Calculated properties

SiN:H (amorphous, H content 20 at.%, model Si₄₄N₆₂H₂₆), reaction Si-H + H2O → Si-OH + H2 of one molecule with one Si-H bond, at one 1.49 Å bond picked for a low transition state, with the attacked Si bonded to 1 H and 3 N, and the leaving H to 1 Si, at the transition state | r2SCAN+rVV10 (remark: the glass is a bond-switching model) | Bader effective charge of the Si being attacked 3.08 e | QTAIM charge of the leaving H atom -0.58 e | Bader charge of the oxygen from the molecule -1.40 e | Bader charge q(H) of the transferred atom 0.51 e
oxygen vacancy in amorphous In–Ga–Zn–O (In:Ga:Zn = 1:3:2), 168-atom sample no. 1 | r2SCAN + transition-state theory (remark: a learned potential made the glass; not checked against measurements; corrected for the glass's own relaxation) | diffusion activation energy of the defect (charge state +2, 100–400 °C) 1.45 eV | log10 of the pre-exponential factor of the diffusion coefficient in cm²/s, q = +2, from 100 to 400 °C -1.7
amorphous InGaZnO4 (cooled at 3 K/ps), O atom (bonded to 2 In, 1 Ga and 1 Zn; 2.97 Å from the defect) at an O vacancy holding one H (charge -1; as H on metal; the missing O was bonded to 2 In and 1 Ga; nearest metals Ga at 1.7 Å, In at 1.8 Å, In at 2.2 Å, Ga at 3.3 Å and Zn at 3.5 Å) | r2SCAN meta-GGA (remark: such values missed their lab check; a learned potential made the glass; it may ionize in a larger cell; metals trap two of the electrons, and in HSE06 such forms are almost never as stable as charge +1; the sign means little, as η is near 1) | ¹⁷O C_Q -2.60 MHz | EFG asymmetry parameter η 0.96
alpha-Al₂O₃ (space group R-3c, no. 167), S_O, net spin 1 μB at charge +3 and 0 μB at charge +2, in a metastable form at charge +3 | DD-r2SCAN (remark: one charge is never the lowest (negative U); such barriers missed their lab check, and real ones can be far lower) | ΔEb for hole capture, q = +2 (classical, from potential energy curves along the configuration coordinate) 0.00 eV | Marcus activation energy for hole capture by the defect in charge state +2 0.02 eV
MoOCl₄(ads) on Cl-precovered Mo(110) with an Cl areal density of 8.0 × 10^14 cm⁻², 1.12 nm² cell | RPBE//rev-vdW-DF2 (remark: the same calculation in rev-vdW-DF2 missed its lab check on clean surfaces; the layer rearranges into a higher form than its reference, and a lower one may exist; an adsorbed state may be short-lived; it may split as it lands; it binds differently on the clean surface) | adsorption energy difference from the bare surface (positive if weaker) 4.71 eV
layered hexagonal (held flat) AlN with Lu on 16.7% of the cation sites, stress-free, one quasi-random Al40Lu8N48 cell | HSE06 on r2SCAN+rVV10 geometries (remark: not checked against measurements) | VBO vs. wurtzite phase, anion-site alignment 1.35 eV | E_CBM − E_CBM(wurtzite), aligned at the anions 0.03 eV
Pd (space group Fm-3m, no. 225), migration of the C interstitial, under 1 bar each of CH4 and H2, as if the solution stayed dilute and no compound formed | PBEsol + harmonic transition-state theory on rescaled r2SCAN geometries and vibrations (remark: the same calculation in r2SCAN missed its lab check on diffusivities; run without spin, though r2SCAN would give the crystal moments; beyond the dilute limit, so only a formal value) | log10 permeability in atoms/(m·s) at 800 °C 15.8
α-cristobalite SiO₂(101) surface with a single-silanol density of 4.9 nm⁻², reaction O-GaEt2* → O-GaHEt* + CH2=CH2 (β-hydride elimination; following O-H* + GaEt3 → O-GaEt2* + C2H6; the grafted Ga is bonded to one O and one OH of the surface), 1.63 nm² cell | transition-state theory on r2SCAN+rVV10 (remark: not checked against measurements) | log10[k(100 °C)/s⁻¹] -12.6 | log10[k(200 °C)/s⁻¹] -7.1 | log10[k(300 °C)/s⁻¹] -3.5 | log10[k(400 °C)/s⁻¹] -1.0